Computed values

* amorphous In-Ga-Zn oxide (In:Ga:Zn = 1:4:1), metal with the most spin at an O vacancy holding one H (charge 0; with one electron trapped on metals): LAK on r2SCAN geometries (remark: not checked against measurements; a learned potential made the glass; the isotropic part lacks core polarization; such forms are almost never the stable ones; some sites may ionize in a larger cell; some sites have a separate and much higher structure than the next lower charge's) isotropic ⁶⁹Ga hyperfine coupling (mean over 17 sites where that is Ga) 2542 MHz, isotropic ⁶⁹Ga hyperfine coupling (lowest of 17 sites where that is Ga) 1219 MHz, isotropic ⁶⁹Ga hyperfine coupling (highest of 17 sites where that is Ga) 4472 MHz, scatter (1σ) of the isotropic ⁶⁹Ga hyperfine coupling (over 17 sites where that is Ga) 924 MHz, isotropic ⁶⁹Ga hyperfine coupling (mean over the 10 sites where it's bonded to 3 O) 2500 MHz, isotropic ⁶⁹Ga hyperfine coupling (mean over the 3 sites where it's bonded to 3 O and 1 H) 2406 MHz